According to optB88-vdW//rev-vdW-DF2, atomic O adsorbed on Mo(110) precovered with 5.3 Cl per nm² (1.12 nm² cell) (remark: the same calculation in rev-vdW-DF2 missed its lab check on clean surfaces) has a ΔE_f [H2O(g)/H2(g) reference] of -1.52 eV and a ΔΔE_ads vs. clean surface (positive = weaker binding) of 0.39 eV.
At the HSE06 on r2SCAN geometries level, a Zn atom (bonded to 4 O; 3.31 Å from the defect) at an O vacancy holding two H (charge 0; as two H on metals; the missing O was bonded to 1 In, 1 Ga and 2 Zn; nearest metals Ga at 1.8 Å, Zn at 1.8 Å, Zn at 2.5 Å, In at 2.9 Å and Zn at 3.5 Å) in a-In–Ga–Zn–O with cation ratio In:Ga:Zn = 1:3:6 (remark: such values missed their lab check; a learned potential made the glass; includes a lasting rearrangement of the glass) shows a zinc-67 quadrupolar coupling C_Q of 18.5 MHz.
According to r2SCAN+rVV10, a surface O atom (bonded to Si, and to Sb of the adsorbate; 0.1 Å below the adsorbate-free surface's top heavy atom) beside reacted Sb(NMe2)3 (turned into C6H19N3Sb (with H from the slab, on O)) on (101) surface of α-cristobalite SiO2 with a single-silanol density of 4.9 nm⁻² (adsorbate coverage of 0.61 per nm²) (remark: other products may be lower) has a bonded O–Si distance of 1.58 Å and an O–Sb bond length to the adsorbate of 2.16 Å.
According to PBEsol on rescaled r2SCAN geometries, a freestanding 3.99-nm-thick (111)-oriented thin film of cobalt disilicide (CoSi2) [Fm-3m] (39 atomic layers, Si termination top and bottom, bulk-truncated d_12(Si–Co) = 0.77 Å) has an electronic density of states at the Fermi energy, N(E_F) of 0.410 states/(eV atom).
At the HSE06//r2SCAN+rVV10 level, 4H-SiC(0001) with 3.1 F atoms/nm² in place of OH in an initial monolayer of one OH per surface Si (0.98 nm^2 surface supercell) (remark: on the hexagonally stacked one of this polytype's two terraces; r2SCAN+rVV10 missed its lab check on level shifts; the starting surface has a lower form) shows a valence-band maximum (VBM) of the upper half-slab on the absolute vacuum scale of -6.95 eV and a conduction band edge of the slab's upper half on the absolute (vacuum) scale of -3.43 eV.
At the r2SCAN+rVV10 level, bis(ethylcyclopentadienyl)ruthenium adsorbed on a full inhibitor layer of ethanol (bound by EtOH → C2H5O* + ½ H2; 5.7 per nm²), less one molecule per cell, on bare ruthenium(0001) (simulation cell cross-section 1.57 nm²) shows a shortest H···H distance between the molecule and an inhibitor of 2.19 Å, a precursor Ru height above the top non-hydrogen atom of the undisturbed layer of 3.4 Å and a Bader charge of the adsorbate of 0.01 e.
At the hybrid DFT (HSE06) level, a lanthanum substitutional on aluminum (LaAl) in corundum (aluminium oxide) (charge +2, spin 1, about C1 symmetry, nucleus: La with 10 O at 2.13 to 3.02 Å, part of the defect, 4.14 Å from the atom with the most spin) (remark: the isotropic part lacks core polarization) shows a ¹³⁹La Fermi contact hyperfine coupling of 70.6 MHz and a ¹³⁹La dipolar hyperfine term A_dip (A∥ = A_iso + 2A_dip) of 21.6 MHz.
At the DFT (r2SCAN) level, planar-constrained hexagonal h-GaN with 8.33% of the cations replaced by In (stress-free, Ga44In4N48 SQS supercell, one configuration) (remark: the same calculation in HSE06 missed its lab check) shows a calculated energy band gap (counting any defect levels) of 1.67 eV.
At the CCSD(T)//ωB97X-D3(BJ) level, the gas-phase dissociative ionization e⁻ + CF3OCH3 → CF3 + OCH3⁺ (rearranged) + 2 e⁻ (parent molecule: methyl trifluoromethyl ether) shows a thermodynamic energy threshold E_thr at 0 K of 11.65 eV.
According to B2GP-PLYP-D3(BJ)//ωB97X-D3(BJ), the gas-phase EI fragmentation pathway MoO2H + e⁻ → Mo(O)H + O⁺ + 2e⁻ (remark: not checked against measurements) has a thermodynamic energy threshold E_thr at 0 K of 20.38 eV.
At the DFT-PBEsol level, the Zr-Ga compound Zr3Ga5 [Cmcm] (at the r2SCAN equilibrium geometry, lattice constants ordered b < a < c) shows a ρ₀λ product along a (constant mean free path approximation) of 25.1 ×10⁻¹⁶ Ω m², a ρλ along the b axis at constant λ of 24.8 ×10⁻¹⁶ Ω m², a c-axis ρ₀λ figure of merit in the constant-mean-free-path approximation of 20.6 ×10⁻¹⁶ Ω m² and a ρ_0λ from the directionally averaged conductivity in the constant-mean-free-path approximation of 23.3 ×10⁻¹⁶ Ω m².
According to DD-r2SCAN, interstitial W in zinc-blende GaAs [F-43m] (in its lowest form at each charge) has a defect relaxation volume for q = 0 of 7.5 Å^3, a biaxial strain coefficient of the formation energy, (001) plane, tensile strain positive, charge state q = 0 of -40 meV/% and a strain derivative of the defect formation energy under uniaxial tension along [110], charge state 0 of -20 meV/%.
According to DFT (r2SCAN), an Cu atom inserted into amorphous Ta3N5 (in the +2 charge state, mean over the most stable site of each cell) (remark: a learned potential made the glass) has a Bader partial charge of copper of 0.96 e and a total spin moment of the cell of 1 μ_B.
At the r2SCAN on HSE06 geometries level, a copper substitutional on zirconium (CuZr) in monoclinic zirconium oxide (charge +2, spin 3/2, about C1 symmetry, nucleus: O with 3 Zr at 2.19 to 2.27 Å, 6.23 Å from the atom with the most spin) (remark: a lower, rearranged state exists; the ground state is unsure) shows an electric quadrupole interaction constant eQV_zz/h of O-17 of -11.7 MHz and an atomic spin population (Voronoi partitioning) of 0.681 electrons.
At the HSE06 on r2SCAN geometries level, InGaZnO4 (space group R3m) doped with 1.4×10²¹ cm⁻³ H on 2.78% of the O sites (crystal with Ga and Zn in separate layers, periodic array of neutral dopants, site beside 1 Ga and 3 Zn, at the undoped r2SCAN lattice, site symmetry m, no spin-orbit coupling) (remark: not checked against measurements) shows a Fermi energy measured from the bottom of the conduction band in the dopant-free host with as many added electrons and a uniform neutralizing background of 1.374 eV.
At the PBE0-D3(BJ)//ωB97X-D3(BJ) level, gaseous RhCl(CO)3 (name: tricarbonylchlororhodium) (remark: not checked against measurements) shows a first vertical ionization energy of 9.24 eV, an adiabatic IE of 9.08 eV, an EA_vert of 1.23 eV, an adiabatic electron affinity EA_ad of 1.64 eV and an anion vertical detachment energy of 2.55 eV.